Calculated properties

## TaNbCN [Pmn21, orthorhombic]
r²SCAN results
electronic DOS in a window of about ±0.4 eV centered on the Fermi energy: 0.488 states/eV per atom

## La2SiGe [Pmn21, orthorhombic]
LDA results
density ρ: 6.342 g/cc
mean distance to the closest neighbouring atom: 2.823 Å
lattice parameter along the a axis: 3.986 Å
b-axis lattice constant: 8.338 Å
lattice constant c: 5.964 Å
average distance from the La site to its 7 nearest neighbors: 3.161 Å

## MnRhGe [P-62m, hexagonal], uniaxial strain ε = -3% along [1-100]
SevenNet-l3i5 (machine-learned potential) results
strain energy per atom: 4.692 meV/atom
axial stress under uniaxial loading (tensile positive): -3.189 GPa

## MgZnO2 [P3m1], +1% biaxial strain in the (0001) plane
GGA-PBE results
lattice parameter along the a axis: 3.333 Å
lattice constant c: 5.152 Å
density ρ: 4.077 g/cc
mean distance to the closest neighbouring atom: 2.003 Å
shortest Zn nearest-neighbour distance: 2.014 Å
maximum first-shell Zn–neighbour separation r_max: 2.016 Å